Computed values

We ran r²SCAN+rVV10 on single-layer MoSSe (Se side down) supported on magnesium(10-10) and found that its unrelaxed work of separation is 0.547 J/m², its spacing is 2.65 Å, its work function of the contact is 3.734 eV and its change of vacuum level on adding the sheet is 1.215 eV.
We ran r²SCAN+rVV10 on monolayer antimonene on Bi(0001) and found that its unrelaxed work of separation is 0.326 J/m², its spacing is 3.089 Å, its work function of the contact is 4.057 eV and its change of vacuum level on adding the sheet is -0.072 eV.